First-principles data

Y2CoB10 in Pbam by r²SCAN → first (lowest) plasmon energy 19.48 eV, hyperbolic window width 0.00 eV